harmonic transition-state theory on RPBE//rev-vdW-DF2 predicts that the reaction CCCHCHCC* → CHCHCC* + C2* on Mo(111) has a base-10 logarithm of the forward reaction rate constant in s⁻¹ at 200 °C of -0.6, a base-10 logarithm of the forward reaction rate constant in s⁻¹ at 300 °C of 1.8, a base-10 logarithm of the forward reaction rate constant in s⁻¹ at 400 °C of 3.5 and a common logarithm of the rate constant of the back reaction in s⁻¹ per site, at 300 °C and unit coverages of 0.6.

harmonic transition-state theory on r²SCAN+rVV10//rev-vdW-DF2 predicts that the reaction Ru(Me-amd)2(CO)2* + O* → Ru(CH3NC(CH3)NCH2)(Me-amd)(CO)2* + OH* on Ru(10-15) (Me-amd: N,N'-dimethylacetamidinate) (remark: the same calculation in rev-vdW-DF2 missed its lab check on barriers) has a base-10 logarithm of the per-site forward rate constant in s⁻¹ at 200 °C and unit coverages of -6.2, a base-10 logarithm of the per-site forward rate constant in s⁻¹ at 300 °C and unit coverages of -2.8, a base-10 logarithm of the per-site forward rate constant in s⁻¹ at 400 °C and unit coverages of -0.4 and a common logarithm of the rate constant of the back reaction in s⁻¹ per site, at 300 °C and unit coverages of -3.6.